Computed values

4H-SnS2 (P63mc), sheet, 3 layers / PBE+D3(BJ) / valence band maximum below the vacuum level 6.66 eV [observed: SnS2 (P-3m1): ionisation energy 6.44 eV (single crystal, 300 K, slight surface contamination, possible band bending, XPS)]
ordered Sn₀.₅Si₀.₂₅Ge₀.₂₅O₂ (Cmmm) / r²SCANh / calculated E_gap 3.09 eV
B1 LiCl / WC / calculated E_gap 6.36 eV [observed: band gap 9.5 eV (approximate, exciton absorption not clearly separated, optical absorption)]
fct FePt, (110) surface, film thickness 9.5 Å / GGA-PBE / electron work function 4.91 eV
SrCeO3 (P3m1), (11-20) surface, 3.9 Å film / MACE-MPA-0 (machine-learned potential) / surface energy 0.70 J m⁻²
GeSSe (P3m1), N_{S} center, 1 in every 9 substituted / PBE+D3(BJ) / cell length a 3.436 angstrom / length of lattice vector c 5.998 angstrom / average distance from the dopant site to its 3 nearest neighbors 1.963 angstrom / volume change per atom -1.656 %
MoPH (P-6m2), (11-20) surface, film thickness 9.1 Å / GGA-PBE / distance between the top and bottom atomic planes of the slab 8.347 angstrom / smallest interatomic separation 1.756 angstrom
Pd₈SnPb₃Ge₄ (Cm) / PET-OMAD-S (machine-learned potential) / polycrystalline transverse sound velocity 1.754 km s⁻¹ / Debye temperature Θ_D from the average sound velocity 224.5 K